{"compound": "La3Cu2Ga7", "space_group": "R-3m, rhombohedral", "method": "r2SCAN meta-GGA", "imaginary dielectric function ε2 (interband only) at 0.5 eV": 42, "imaginary dielectric function ε2 (interband only) at 0.75 eV": 36, "imaginary dielectric function ε2 (interband only) at 1 eV": 44, "imaginary dielectric function ε2 (interband only) at 1.25 eV": 46, "imaginary dielectric function ε2 (interband only) at 1.5 eV": 42, "imaginary dielectric function ε2 (interband only) at 2 eV": 31}
{"compound": "TiNb2Ga", "space_group": "P4/mmm, tetragonal", "method": "r2SCAN meta-GGA", "imaginary dielectric function ε2 (interband only) at 0.5 eV": 62, "imaginary dielectric function ε2 (interband only) at 0.75 eV": 70, "imaginary dielectric function ε2 (interband only) at 1 eV": 43, "imaginary dielectric function ε2 (interband only) at 1.25 eV": 35, "imaginary dielectric function ε2 (interband only) at 1.5 eV": 27, "imaginary dielectric function ε2 (interband only) at 2 eV": 31}